Calculated properties

PtTe2Ti6 [P-62m, #189]; hybrid DFT (HSE06); density of states within about 0.4 eV of the Fermi energy 0.470 states/eV per atom
CSi7Sn8 [P1, #1]; DFT (LDA); density of states within about 0.4 eV of the Fermi energy 0.166 states/eV per atom
Al2Fe5Ga [I4/mmm, #139]; DFT (PBEsol); density of states within about 0.4 eV of the Fermi energy 1.018 states/eV per atom; spin polarization near the Fermi level -29.24 %; maximum local spin moment 2.207 μB
Ge7Si2Sn3 [P3m1, #156], neutral Ge-on-Sn antisite defect (next to 1 Si and 3 Sn), supercell of 36 atoms; SCAN+rVV10 (remark: doubtful); density of states within about 0.4 eV of the Fermi energy 0.128 states/eV per atom
L10 AuCu [P4/mmm], Mn substituting for Cu, 1 in 16; DFT (r2SCAN); density of states within about 0.4 eV of the Fermi energy 0.284 states/eV per atom; spin polarization near the Fermi level -5.78 %; net spin magnetic moment per cell 4.571 μB; maximum local spin moment 4.276 μB
Bi2PtSe [R-3m, #166]; DFT (PBEsol); density of states within about 0.4 eV of the Fermi energy 0.468 states/eV per atom
AgAu11Ga12Zn6 [P31m, #157]; DFT (PBEsol); density of states within about 0.4 eV of the Fermi energy 0.356 states/eV per atom
B2 AlPd, Sn incorporated on the Pd sublattice, 6.25% Sn doping; OFR2; density of states within about 0.4 eV of the Fermi energy 0.290 states/eV per atom
Pt2Si [P31m, #157], Li incorporated on the Si sublattice (9-fold site), 1-in-9 replacement; DFT (PBEsol); density of states within about 0.4 eV of the Fermi energy 0.334 states/eV per atom
Ca3In12Sn [P4/mmm, #123], Pb incorporated on the In sublattice (site 3 of 5), 1-in-24 replacement; r²SCAN+rVV10; density of states within about 0.4 eV of the Fermi energy 0.451 states/eV per atom
As4La2Pt3Ru [P-4m2, #115]; rev-vdW-DF2; density of states within about 0.4 eV of the Fermi energy 0.509 states/eV per atom
GeHf2 [I4/mcm, #140]; MS1; density of states within about 0.4 eV of the Fermi energy 0.413 states/eV per atom